Within GGA-PBEsol, the (100) face of tetragonal Ir-Cu compound IrCu₃ (P4/nmm) (film 4.0 angstroms in thickness) is found to have a γ_surf of 2.29 J m-2.

The (001) face of monoclinic Ag-Al compound AgAl (P2₁/m) (film 19.9 angstroms in thickness) was studied in PET-OMat-S (machine-learned potential), where its γ_surf equals 0.86 J m-2.